Within HSE06 on r²SCAN geometries, a Zn atom (bonded to 4 O; 3.62 Å from the defect) at an O vacancy holding one H (charge -1; as H on metal; the missing O was bonded to 2 Ga and 1 Zn; nearest metals Ga at 1.6 Å, Ga at 1.7 Å, Zn at 2.1 Å, Zn at 2.6 Å and Zn at 3.5 Å) in amorphous Ga-Zn-O with Ga:Zn = 1:2 (remark: such values missed their lab check; a learned potential made the glass; metals trap two of the electrons, and in HSE06 such forms are almost never as stable as charge +1) is found to have a nuclear quadrupole coupling constant C_Q of ⁶⁷Zn of 31.6 MHz. gaseous MoO2 (name: molybdenum dioxide) was studied in ωB97X-D3(BJ), where its Mo–O interatomic distance (central atom to ligand) equals 1.682 angstrom and its angle O-Mo-O equals 116 degrees. acetic acid adsorbed on bare RuAl(110) (coverage 1.00 per nm², intact) was studied in rev-vdW-DF2 (remark: the same calculation in r2SCAN+rVV10 missed its lab check), where its E<sub>ad</sub> (negative values indicate attraction to the surface) equals -0.89 eV. The metal with the most spin at interstitial H (charge 0; with a neutral H atom or a hole on O) in amorphous 5:1:6 indium-gallium-zinc oxide was studied in r²SCAN (remark: a learned potential made the glass; the isotropic part lacks core polarization; such forms are almost never the stable ones; most sites ionize in HSE06), where its isotropic ⁶⁷Zn hyperfine coupling (mean over 9 sites where that is Zn) equals -40.0 MHz, its isotropic ⁶⁷Zn hyperfine coupling (lowest of 9 sites where that is Zn) equals -82.0 MHz, its isotropic ⁶⁷Zn hyperfine coupling (highest of 9 sites where that is Zn) equals 5.0 MHz, its scatter (1σ) of the isotropic ⁶⁷Zn hyperfine coupling (over 9 sites where that is Zn) equals 25 MHz, its isotropic ⁶⁷Zn hyperfine coupling (mean over the 3 sites where it's bonded to 3 O and 1 H) equals -18.0 MHz and its isotropic ⁶⁷Zn hyperfine coupling (mean over the 6 sites where it's bonded to 4 O and 1 H) equals -51.0 MHz.